Calculated properties

r²SCAN+rVV10 gives the reaction OH* + ethanedithiol → C2H5S2* + H2O (ethanedithiol = 1,2-ethanedithiol) on model SiOCH: methylated a-SiO2, 2.8 Si-CH3 nm⁻², 1.4 OH nm⁻² (lateral cell area: 1.45 nm²) (remark: one patch of a glass that a learned potential made; the slab may have a lower form) a H-O distance at the transition state (a bond that the reaction forms) of 1.13 Å, a Si-S distance at the transition state (a bond that the reaction forms) of 2.45 Å, a S-H distance at the transition state (a bond that the reaction breaks) of 1.76 Å, a Si-O distance at the transition state (a bond that the reaction breaks) of 1.77 Å, a lower bound on the transition state's imaginary frequency of 764 cm-1 and a zero-point correction to the transition-state energy (relative to the separated reactants) of -0.03 eV.